Simulation summary

Task: estimate the r²SCAN+rVV10 result for defective SrTiO3 in the perovskite structure with 1 O vacancy and 2 Ti-site In per 8 f.u. (lowest arrangement found, stress-free, space group P1) (remark: not checked against measurements).
Answer: mean strontium–ligand distance 2.719 angstrom, minimum first-shell bond length R_min of Sr 2.493 angstrom, CN_eff(Sr) 10.0, largest deviation of Sr from its ideal lattice site 0.20 angstrom, mean indium–ligand distance 2.104 angstrom and minimum first-shell bond length R_min of In 2.056 angstrom

Q: What does r²SCAN+rVV10 give for Sc-doped anatase TiO2 with 2 Sc substituting for Ti and 1 oxygen vacancy per 16 formula units (lowest arrangement found, stress-free, space group Pm) (remark: not checked against measurements)?
A: The mean scandium–ligand distance is 2.077 angstrom, the minimum first-shell bond length R_min of Sc is 1.990 angstrom, the CN_eff(Sc) is 5.6, the largest deviation of Sc from its ideal lattice site is 0.05 angstrom, the mean titanium–ligand distance is 1.933 angstrom and the minimum first-shell bond length R_min of Ti is 1.803 angstrom.

Q: What does HISS give for a silver-for-silicon substitution (Ag_Si) in β-Si3N4 (net spin 1 μB at charge -2 and 0 μB at charge -3) (remark: such barriers missed their lab check, and real ones can be far lower)?
A: The classical e⁻ capture barrier (CCD curve crossing, q_initial = -2) is 2.21 eV and the electron capture barrier from Marcus theory (initial charge state -2) is 1.87 eV.

Task: estimate the PBEsol result for the Ruddlesden-Popper phase Sr3Sn2O7 (stress-free, space group Cmc21, the ideal Ruddlesden-Popper cell's axes a ≤ b, single domain at 0 K and fixed strain) (remark: not checked against measurements).
Answer: static relative permittivity ε_r (lowest principal value) 13.2, intermediate principal static dielectric constant 15.5 and ε_static (largest eigenvalue) 20.0

Task: estimate the r²SCAN-D4//ωB97X-D3(BJ) result for the process GeH(CF3)(g) + e⁻ → Ge(CF3)⁺(g, rearranged) + H(g) + 2e⁻ (remark: not checked against measurements).
Answer: minimum energy thermochemically required for the reaction at 0 K 10.21 eV

Task: estimate the HSE06 on r²SCAN geometries result for an H atom (neighbours In at 2.19 Å (which has 5 O); nearest O at 2.55 and 2.68 Å; H at 0.787 Å) at an O vacancy holding two H (charge +1; as H2; the missing O was bonded to 2 In and 2 Zn; nearest metals In at 2.1 Å, Zn at 2.3 Å, In at 2.6 Å, Zn at 3.0 Å and Ga at 3.4 Å) in non-crystalline In–Ga–Zn oxide with [In]:[Ga]:[Zn] = 1:1:2 (remark: not checked against measurements; a learned potential made the glass; it may ionize in a larger cell; this form is never the stable one in HSE06).
Answer: Fermi contact term of the ¹H hyperfine interaction -22.1 MHz, principal value of A(¹H) with the smallest magnitude 4.0 MHz, principal value of A(¹H) with the second-largest magnitude -34.5 MHz and ¹H hyperfine coupling tensor principal component (largest in magnitude) -35.9 MHz

Task: estimate the r²SCAN molecular dynamics result for one impact of a neutral 48 eV Ar atom on graphite(0001) slab (incident along the normal, on a line that passes 0.70 Å from C at the top and 0.72 Å from C at the top, slab at 0 K) (remark: not checked against measurements; one trajectory, not a mean).
Answer: kinetic energy retained by the reflected argon 8.91 eV, percentage of initial kinetic energy retained by the reflected argon 18.6 %, Ar reflection angle (from the surface normal) 11 deg and scattering angle of reflected Ar relative to the incident direction 169 deg

Task: estimate the r²SCAN result for an O atom (bonded to 2 In and 2 Zn; 3.58 Å from the defect) at an O vacancy (charge 0; the missing O was bonded to 1 Ga and 2 Zn; nearest metals Ga at 1.4 Å, Zn at 1.8 Å, Zn at 1.9 Å, Ga at 2.9 Å and Ga at 3.0 Å) in a-InGaZnO4 obtained at a quenching rate of 3 K ps⁻¹ (remark: not checked against measurements; a learned potential made the glass; with the core hole its sign may differ).
Answer: O 1s binding energy shift in the initial-state approximation, relative to the O mean in the pristine film 0.06 eV and O 1s binding energy shift in the initial-state approximation, relative to the same atom without the defect -0.09 eV